Simulation summary

amorphous phase of In-Ga-Zn-O with 1:3:6 cation stoichiometry, Ga atom (bonded to 4 O; to 5 O without the defect; 3.22 Å from the defect) at an O vacancy holding two H (charge +2; as one H on metal and a hydroxyl; the missing O was bonded to 1 Ga and 3 Zn; nearest metals Ga at 1.6 Å, Zn at 2.1 Å, Zn at 2.1 Å, Zn at 2.6 Å and In at 3.4 Å) by r2SCAN meta-GGA (remark: not checked against measurements; a learned potential made the glass; without the cell's charged background, about 0.2 eV higher per unit of positive charge; with the core hole its sign may differ) → initial-state gallium 1s core-electron binding energy minus its mean value in the film without defects 0.28 eV, ΔEB(Ga 1s, initial state) with respect to the same site in the defect-free cell 0.62 eV
homogeneous gas-phase protolytic reaction between Si(CH3)4 and N2H4 producing Si(CH3)3(NHNH2) and CH4 by transition-state theory with Eckart tunneling on PBE0-D3(BJ)//ωB97X-D3(BJ) (remark: the same calculation in ωB97M-V missed its lab check on rates) → log₁₀ of the rate coefficient in cm³ molecule⁻¹ s⁻¹ at 100 °C in the high-pressure limit -42.0, log₁₀ of the rate coefficient in cm³ molecule⁻¹ s⁻¹ at 200 °C in the high-pressure limit -36.0, log₁₀ of the rate coefficient in cm³ molecule⁻¹ s⁻¹ at 300 °C in the high-pressure limit -32.1, log₁₀ of the rate coefficient in cm³ molecule⁻¹ s⁻¹ at 400 °C in the high-pressure limit -29.3